Calculated properties

[PBE+D3(BJ)] Na2Au2PbGe in Cm: DOS within ~0.2 eV of EF = 0.279 states/eV per atom
[DFT (PBEsol)] trigonal MgCdSSe in P3m1, #156, uniaxial strain ε = +2.4% along [11-20]: theoretical band gap = 1.55 eV
[PET-MAD-S 1.6 (machine-learned potential)] monoclinic LiScN2I2 in P21/c, #14: polycrystalline shear modulus in the Voigt-Reuss-Hill approximation = 14.24 GPa, Hill-averaged Young's modulus = 37.50 GPa
[rev-vdW-DF2] monoclinic MnPS3 in C2/m, #12, (001) biaxial strain, ε = +0.8%: longest P bond length in the first coordination shell = 2.207 Å, relative change in the (001) interplanar spacing = -0.330 %
[DFT (PBEsol)] cubic Ca2HgSb in Fm-3m, #225, (111) biaxial strain, ε = +1%: DOS within ~0.2 eV of EF = 0.757 states/eV per atom, average electron speed at the Fermi level = 5.636 10⁵ m/s, mean in-plane stress σ∥ (positive = tensile) = 0.708 GPa
[DFT (PBE)] GaScO3 in R-3c, on the lattice of InScO3 (remark: without LO-TO splitting): top zone-centre optical mode = 575 cm^-1
[PBE+D3+SOC] gray Se, uniaxial strain ε = -1% along [11-20] (remark: doubtful: it relaxed to a cell whose proportions differ from the given one's by over 8%): direction-averaged hole mass mh (harmonic mean) = 0.145 m₀, elastic strain energy = 0.147 meV/atom, uniaxial stress σ (positive in tension) = -0.244 GPa [measured: unstrained Se (trigonal, P3121): hole mass 1.4 m_e (density-of-states)]
[PW91] monoclinic ordered W0.5Mo0.5O3 in P21, #4: cell volume per atom = 14.4 Å³ per atom
[rev-vdW-DF2] trigonal NbW3S7Se in P3m1, #156, uniaxial strain ε = +0.8% along [11-20]: DOS within ~0.4 eV of EF = 0.209 states/eV per atom, elastic strain energy = 0.691 meV/atom, uniaxial stress σ (positive in tension) = 1.594 GPa
[SevenNet-l3i5 (machine-learned potential)] hexagonal BaAlBO3F2 in P-62c, #190: enthalpy of formation = -3.20 eV per atom
[rVV10] tetragonal Ti2TaRu3 in P4/mmm, #123 (remark: doubtful: it includes the strain energy of another functional's geometry): enthalpy of formation = -0.61 eV per atom
[r²SCAN+rVV10] trigonal TiCl2 in P-3m1, #164: net magnetization = 0.66 μB/atom
[DFT (PBEsol)] Ba2BiNbO6 in P4/mmm, at 10 GPa: DOS within ~0.2 eV of EF = 0.142 states/eV per atom
[DFT (PBEsol)] Ni3Cd3AlAs in Pmm2, at 5 GPa: longest Ni bond length in the first coordination shell = 2.945 Å, volume change = -4.013 %
[DFT-LDA] hexagonal CrNiAs in P-62m, #189, uniaxial strain ε = -1.5% along [11-20]: average transverse strain = 0.502 %
[DFT (PBEsol)] Cu3Au-type PtNi3, at 2 GPa: DOS within ~0.2 eV of EF = 1.616 states/eV per atom, spin polarization P close to the Fermi level = -68.30 %, maximum local spin moment = 0.711 μB